DFT results

SrPbTe2 (P-3m1), (01-14) face
functional: r2SCAN+rVV10
ionization potential: 4.7 eV

HgZn2Te3 (Imm2), (100) surface
functional: r2SCAN+rVV10
ionization potential: 5.3 eV

SiS2 (P4_2/nmc), (001) face
functional: PBEsol
ionization potential: 5.5 eV

RhPO4 (Pnma), (010) surface
functional: r2SCAN
ionization potential: 7.0 eV

LaAsS (Pnma), (100) face
functional: r2SCAN
ionization potential: 5.2 eV

Mg6Se5S (C2/m), (131) face
functional: r2SCAN
ionization potential: 5.6 eV

BaSi2O2N2 (Pbcn), (100) face
functional: r2SCAN
ionization potential: 2.4 eV

Ga4Sb3As (I-42m), (102) surface
functional: r2SCAN+rVV10
ionization potential: 4.8 eV

Pb2Te3 (C2/c), (11-1) surface
functional: r2SCAN+rVV10
ionization potential: 4.5 eV

GaS (R-3m), (0001) surface
functional: r2SCAN+rVV10
ionization potential: 6.1 eV
measured: GaS (P63/mmc): ionisation energy 6.5 eV

SrAl2ThO6 (R32), (01-15) surface
functional: r2SCAN
ionization potential: 5.8 eV

calcite-type InBO3 (R-3c), (10-14) surface
functional: r2SCAN
ionization potential: 7.1 eV